Simulation summary

[DFT-r2SCAN] monoclinic Ca2AlSbO6 in P2_1/c, no. 14, (10-1)-oriented surface, terminated by 2 O over O: O surface-atom displacement along the outward normal, referenced to the slab center = -0.17 Å
[r²SCAN+rVV10] KSmS2 in R-3m, (10-14) surface, ending in S over KSm, from the bulk band edges (remark: 4f levels left out): ionisation energy = 5.13 eV
[DFT-HSE06] HgCd7Te8 in F-43m, interstitial Te: full width at half maximum of the emission band at 300 K for electron capture at charge +1 = 0.23 eV
[PBE0] monoclinic ordered Hf0.5Zr0.5O2 in Pc, no. 7, Al replacing Hf adjacent to Si replacing Hf, ordered mixed crystal (remark: the host may rearrange around Al_Hf–Si_Hf(+2); the host may rearrange around Al_Hf(+1)): binding energy of the complex for (Al_Hf–Si_Hf)⁺² formed from Al_Hf⁺¹ + Si_Hf⁺¹ (energy released on pairing) = 0.64 eV
[DFT-r2SCAN] half-Heusler MgNiSb, (111)-oriented surface, terminated by Sb over Ni: vacuum work function = 4.82 eV
[r²SCAN with HSE06 band edges] monoclinic ordered Ga0.75Al0.25N in Pm, no. 6: p-type limit of EF − EV = 0.29 eV, EC − EF at the n-type dopability limit = -0.85 eV
[r²SCAN+rVV10] monoclinic AgAlP2S6 in C2, no. 5, (001)-oriented surface, terminated by 3 S over P, from the bulk band edges: ionisation energy = 5.95 eV
[r²SCAN+rVV10 with HSE06 band edges] cubic ordered In0.75Al0.25Sb in P-43m, no. 215, Sb antisite on the In site (remark: further charges may be stable): unpaired-electron count n_unp at a net charge of +2 = 0.00, unpaired-electron count n_unp at a net charge of +1 = 1, unpaired-electron count n_unp at a net charge of 0 = 0.00
[DFT-HSE06] monoclinic PbSnI4 in C2/m, no. 12: computed energy band gap of an isolated layer = 2.82 eV
[DFT-HSE06] stannite Ag2CdGeSe4, (001)-oriented surface, terminated by half a plane of Ag over 2 Se, from the bulk band edges: ionisation energy = 5.41 eV
[DFT-r2SCAN] Heusler Ni2MnSb: saturation magnetization = 0.92 T, spin polarisation P(EF) = -20 % [experiment: saturation moment per atom 0.88 μB (L2_1)]
[DD-RSH-CAM] orthorhombic ordered MgGe0.5Si0.5N2 in Pmn2_1, no. 31, C replacing N, on the 4b lattice site at 0.24, 0.81, 0.09: (−1/0) charge transition level above the VBM = 2.41 eV, (−1/0) charge transition level below the CBM = 2.41 eV
[DFT-HSE06] CuMg2GaS4 in I-42m, N on S's site (remark: further charges may be stable): (−1/0) charge transition level above the VBM = 0.79 eV, (−1/0) charge transition level below the CBM = 2.16 eV
[r²SCAN with HSE06 band edges] Ba5V3O12F in P63/m, O on F's site, in the growth that favours it most (remark: further charges may be stable): energy of defect formation with the Fermi level at the gap centre = 0.86 eV
[r²SCAN+rVV10] tetragonal KAg2SbS4 in I-42m, no. 121, neutral K vacancy defect, potassium chemical potential at its upper limit: formation enthalpy = 3.41 eV
[DFT-r2SCAN] rhombohedral Zr2CO in R3m, no. 160: atomic volume = 12.8 Å^3/atom